Calculated properties

- Ca2BeN2 in No. 139, carbon replacing nitrogen, 1 in 10: DD-r2SCANH theoretical gap between filled and empty levels 0.000 eV, net spin moment of the cell 1 μB, largest spin moment on one atom 0.368 μB
- In4Ga3P2As5 in No. 8: PBEsol theoretical gap between filled and empty levels 0.000 eV
- CaAsP2 in No. 2, neutral missing calcium atom, 32-atom cell: HSE06 theoretical gap between filled and empty levels 0.000 eV
- In3AlAs4 in No. 6, germanium replacing aluminum (site 1 of 2), 1 in 4: LDA theoretical gap between filled and empty levels 0.000 eV